formula, symmetry, system, functional, result, experiment
SnBeSe2, R-3m, -, PET-OMat-S (machine-learned potential), G_Hill 14.45 GPa; Young's modulus (Voigt–Reuss–Hill average) 40.25 GPa; elastic modulus C11 72.24 GPa; elastic modulus C12 55.20 GPa; elastic modulus C13 47.15 GPa; elastic modulus C33 128.5 GPa, -
Tl2CO3, C2/m, "+4.5% biaxial strain in the (010) plane, other dimensions held", r2SCAN, strain energy 10.26 meV per atom; mean biaxial stress (tension positive) 2.101 GPa, -
half-Heusler MnPtSn, -, at 6 GPa, PBEsol, total magnetic moment per atom 1.12 μB per atom, MnPtSn (F-43m) at ambient pressure: saturation moment per atom 1.17 μB (ground state)
TiC3O8, C2, -, MACE-MPA-0 (machine-learned potential), lowest optical phonon frequency at Γ (imaginary shown as negative) 115.8 cm^-1, -
NbSi5C6, P3m1, -, r2SCAN, average volume per atom 11.0 Å³/atom, -
CSi2, P3m1, -, PBE, average volume per atom 12.6 Å³/atom, -
FeCoPtNi, Pmmm, -, PBEsol, largest Ni–ligand distance in the first coordination shell 2.585 Å, -
Co6Pd, C2/m, -, WC, calculated band gap 0.00 eV, -